Compound & Case & Theory & Remark & Segregation energy from the same sort of site in bulk CoSi2 (negative if bound) (most stable site) [eV] \\
\hline
C substituting for Si at the Σ11 (113)[1-10] symmetric tilt grain boundary in fluorite CoSi2 & GB solute coverage = 1.07 atoms nm⁻² & r2SCAN & not checked against measurements & -1.40 \\